Calculations on the CH3Cl* → CH3* + Cl* step on a θ-CuAl2(101) slab with mixed Al/Cu termination with rev-vdW-DF2 (remark: not checked against measurements) yield a ΔE of reaction with adsorbates at infinite separation of -1.83 eV. Calculations on SiH4* → SiH3* + H* on Ir(211) already carrying 14.6 × 10¹⁴ F adatoms/cm² (slab area 1.09 × 10⁻¹⁴ cm² per cell) with harmonic transition-state theory on optB88-vdW//rev-vdW-DF2 (remark: the same calculation in rev-vdW-DF2 missed its lab check on clean surfaces' barriers; the layer rearranges into a lower form than its reference; it may split as it lands; the layer has a lower arrangement that the search missed; counts from the reactant's rearranged layer; the top may be too high, as its layer is in a higher form than the reactant's; the barrier may be too low, as DFT didn't follow the whole path) yield a log10 of the forward rate constant in s⁻¹ at 200 °C of 2.4, a log10 of the forward rate constant in s⁻¹ at 300 °C of 4.1 and a log10 of the forward rate constant in s⁻¹ at 400 °C of 5.4.